First-principles data

r2SCAN predicts that the Fe(Rh) defect (next to 12 Ir) in triclinic Rh3Ir7 [P-1] (1 in 9) has a lattice parameter a of 3.826 Å, a unit-cell edge length b of 5.412 Å, a unit-cell parameter c of 7.161 Å, an avg. dopant–NN distance (12 neighbors) of 2.691 Å and a change in average atomic volume of -0.257 %.
PBEsol predicts that the Dy(Sc) defect in cubic Ni2Sc2O7 [Fd-3m] (1 in 8) has a lattice parameter a of 9.466 Å, an avg. dopant–NN distance (8 neighbors) of 2.281 Å and a change in average atomic volume of 1.339 %.